zirconium titanium gallium antimonide Zr3Ti3GaSb2 [P-62m, no. 189] by HSE06 => DOS near EF (about ±0.4 eV) 0.287 states/eV per atom, Hill-averaged shear modulus GH 78.70 GPa, Hill-averaged Young's modulus 195.8 GPa, elastic stiffness c11 231.5 GPa, elastic stiffness c12 79.01 GPa, elastic stiffness c13 82.02 GPa
Mn3Fe3Ge2 [P-6m2], As substituting for Ge (site 1 of 2), 1 in 6 by PBEsol => DOS near EF (about ±0.4 eV) 0.995 states/eV per atom, spin polarization near the Fermi level 3.17 %, maximum local spin moment 1.693 μB